Simulation summary

BePd6Ca2 (Fm-3m, #225) was studied in r²SCAN, where its K0 equals 113 GPa.
Within r²SCAN, Zn3GaAl4 (P3m1) is found to have a K0 of 85 GPa.
Within r2SCAN+U, KBa7Fe2Ti3Nb3O24 (R3m) is found to have a K0 of 136 GPa.
Within r2SCAN+rVV10, Ca4BaSe5 (R-3m, #166) is found to have a K0 of 50 GPa.
Within r²SCAN, Re4Co3Ru (P-6m2) is found to have a K0 of 298 GPa.
Within r2SCAN+rVV10, InGe3Te (P63mc) is found to have a K0 of 38 GPa.
KScS2 (R-3m) was studied in r2SCAN+rVV10, where its K0 equals 56 GPa.
Hg2MgRbCsTe4 (Ima2, #46) was studied in r2SCAN+rVV10, where its K0 equals 20 GPa.
PtLiTe (F-43m, #216) was studied in r2SCAN+rVV10, where its K0 equals 93 GPa.
Ru7Hf4As6 (Im-3m, #229) was studied in GGA-PBEsol, where its K0 equals 217 GPa.
Zr2BN (Cmcm, #63) was studied in r²SCAN, where its K0 equals 210 GPa.
BiLa2OF (I-4m2, #119) was studied in r²SCAN, where its K0 equals 77 GPa.
Ru2LaSi2 (I4/mmm, #139) was studied in r²SCAN, where its K0 equals 126 GPa.
ZnMg6C3 (Ia-3, #206) was studied in r²SCAN, where its K0 equals 69 GPa.
Al6Ga6PdNd4 (Im-3m, #229) was studied in r²SCAN, where its K0 equals 83 GPa.
Within r2SCAN+rVV10, UNa4O5 (I4/m, #87) is found to have a K0 of 64 GPa.
Within r²SCAN, Ba6SrYb2Al6O18 (R-3m) is found to have a K0 of 102 GPa.
NdAsSe (Imm2, #44) was studied in r2SCAN+rVV10, where its K0 equals 76 GPa.
Within r²SCAN, Ag4SbPS6 (Cm, #8) is found to have a K0 of 46 GPa.
Mg2GeSiAs4 (I-4, #82) was studied in r2SCAN+rVV10, where its K0 equals 64 GPa.
Within r²SCAN, Zr4O9 (P1, #1) is found to have a K0 of 200 GPa.
Within r²SCAN, InBiSe2 (R-3m, #166) is found to have a K0 of 38 GPa.
SnSrS2 (Pm, #6) was studied in r2SCAN+rVV10, where its K0 equals 43 GPa.
IrCuTe2 (P-3m1, #164) was studied in GGA-PBEsol, where its K0 equals 114 GPa.